First-principles data

Compound; Space group; Case; Theory; Remark; Result
Cs₂CaClI₃; Immm; (010) face, 15.1-Å-thick slab; r²SCAN; -; electron affinity 1.30 eV
copper disulfide; Pa3̄; neutral copper vacancy (V_Cu), periodic cell with 24 atoms; r²SCAN; -; "mean outward shift of the defect site's first shell of neighbours 0.085 Å; largest shift of a host atom 0.102 Å"
InAlPSb; P3m1; antimony-site bismuth (Bi_Sb), 5.56% Bi-doped; LDA; -; density of states within about 0.4 eV of the Fermi level 0.132 states/eV per atom
BaMg₃Ga₂; P1̄; neutral magnesium vacancy (V_Mg) (next to 3 Ga and 6 Mg), periodic cell with 36 atoms; AM05; -; density of states within about 0.4 eV of the Fermi level 0.518 states/eV per atom
MgZn2P2; C2/m; -; PBEsol; -; hole mass (harmonic mean over directions) 0.282 m_e
Sb₂Se₂Te; R3m; -; LDA; doubtful: the k-points may have missed a band edge, or a crossing of bands; "calculated widest gap near the Fermi level 0.505 eV; calculated gap between filled and empty levels 0.505 eV"
Nb₂CoPtGe₂; Pmc2₁; -; r²SCAN; -; volume 14.9 Å³ per atom
Ta₇Ir₆; R3̄m; (101̄1) face, 8.9-Å-thick slab; HSE03; -; work function 4.51 eV
La2FePdO6; R-3; Pt substituting for Pd, 1 in 4; r²SCAN; not the ground state; "lattice constant a 5.700 Å; lattice constant c 13.36 Å; mean distance from the doped site to its 6 nearest neighbours 2.026 Å; change in volume per atom 0.744 %"
RuCu₂O₅; C2/m; -; r2SCAN+SOC; -; density of states within about 0.4 eV of the Fermi level 0.565 states/eV per atom
Zr₅C₂N₃; I4/mmm; neutral nitrogen vacancy (V_N) (site 1 of 2), 50-atom cell, chemical potentials of the pure elements; r²SCAN; -; formation energy 3.60 eV
BaSrPdAg; F4̄3m; neutral barium vacancy (V_Ba), 32-atom cell, chemical potentials of the pure elements; SOGGA; -; formation energy 2.12 eV